Pb4BiSbBr2 in P-1 by TASK => density of states within about 0.4 eV of the Fermi level 0.159 states/eV per atom
Li2MnSiSe4 in I-42m by AM05 => magnetic moment 0.62 μB/atom